Calculated properties

Calculations on Ba2NdSbO6 (space group R-3) with the Bethe-Salpeter equation for an X-ray absorption spectrum (on r²SCAN's bands) yield a cross-section at the first peak of the O K edge by the Bethe-Salpeter equation of 1.45 Mb.

With the Bethe-Salpeter equation for an X-ray absorption spectrum (on r²SCAN's bands), we obtain for CeTi2O6 (space group C2/c) (remark: at one of O's 3 sites) a cross-section at the first peak of the O K edge by the Bethe-Salpeter equation of 1.84 Mb.

With the Bethe-Salpeter equation for an X-ray absorption spectrum (on r²SCAN's bands), we obtain for two-layer pseudowollastonite (monocalcium silicate) (remark: at one of O's 5 sites) a cross-section at the first peak of the O K edge by the Bethe-Salpeter equation of 2.21 Mb.

Calculations on orthorhombic dibarium silicate (space group Pnma) with the Bethe-Salpeter equation for an X-ray absorption spectrum (on r²SCAN's bands) (remark: at one of O's 3 sites) yield a cross-section at the first peak of the O K edge by the Bethe-Salpeter equation of 2.30 Mb.

Calculations on CdSb2O6 (space group P-31m) with the Bethe-Salpeter equation for an X-ray absorption spectrum (on r²SCAN's bands) yield a cross-section at the first peak of the O K edge by the Bethe-Salpeter equation of 2.01 Mb.

Calculations on post-perovskite CaPtO3 (element: O, site: O1) with the Bethe-Salpeter equation for an X-ray absorption spectrum (on r²SCAN's bands) (remark: at one of O's 2 sites) yield a cross-section at the first peak of the O K edge by the Bethe-Salpeter equation of 2.62 Mb.

With the Bethe-Salpeter equation for an X-ray absorption spectrum (on r²SCAN's bands), we obtain for KDy(CO3)2 (space group C2/c) (remark: at one of O's 3 sites) a cross-section at the first peak of the O K edge by the Bethe-Salpeter equation of 1.48 Mb.

Calculations on caesium fluorochromate (space group Cc) (element: O, site: O2) with the Bethe-Salpeter equation for an X-ray absorption spectrum (on r²SCAN's bands) (remark: at one of O's 3 sites) yield a cross-section at the first peak of the O K edge by the Bethe-Salpeter equation of 3.10 Mb.